DFT results

rhombohedral Mg2 O7 Zn5 (#160), under biaxial strain of +0.5% in the (10-10) plane by MACE-MPA-0+D3(BJ) (machine-learned potential) -> energy relative to the unstrained cell 0.362 meV/atom, mean in-plane stress, positive in tension 0.951 GPa
Zr4CdAlC2 (P-6m2), +1.5% biaxial strain in the (0001) plane, other dimensions held by PET-OMAD-S (machine-learned potential) -> energy relative to the unstrained cell 6.458 meV/atom, mean in-plane stress, positive in tension 3.868 GPa
KNbO3 (Amm2), +2% biaxial strain in the (100) plane, other dimensions held by DFT (PBEsol) -> energy relative to the unstrained cell 6.835 meV/atom, mean in-plane stress, positive in tension 4.193 GPa
B-phase vanadium dioxide, ε = -3% along [100], all other strain components zero by MACE-MPA-0 (machine-learned potential) -> energy relative to the unstrained cell 7.263 meV/atom, uniaxial stress, positive in tension -6.674 GPa
orthorhombic Ge6 Nb5 Ti5 (#38), uniaxially strained by +1.2% along [100] by CHGNet 0.3.0 (machine-learned potential) -> energy relative to the unstrained cell 0.889 meV/atom, uniaxial stress, positive in tension 1.488 GPa
tetragonal potassium tetrabromoplatinate(II) (#123), under biaxial strain of +1.6% in the (001) plane by DFT (PBE) -> energy relative to the unstrained cell 1.228 meV/atom, mean in-plane stress, positive in tension 0.364 GPa
cubic C6 Cd1 Cs2 Fe1 N6 (#225), (001) in-plane biaxial strain of +2.4%, no out-of-plane cell relaxation by SevenNet-0 (machine-learned potential) -> energy relative to the unstrained cell 6.453 meV/atom, mean in-plane stress, positive in tension 1.999 GPa
orthorhombic Cu1 S3 Ta1 (#62), under biaxial strain of +1% in the (001) plane by MACE-MPA-0 (machine-learned potential) -> energy relative to the unstrained cell 1.209 meV/atom, mean in-plane stress, positive in tension 0.939 GPa